Computed values

With DD-RSH-CAM, we obtain for a H-on-O substitution (HO) in wurtzite beryllium monoxide a shortest H–Be bond length, q = +1 of 1.80 angstrom, a H displacement from the ideal lattice site, charge state +1 of 0.03 angstrom, a shortest H–Be bond length, q = -1 of 1.37 angstrom and a H displacement from the ideal lattice site, charge state -1 of 1.70 angstrom.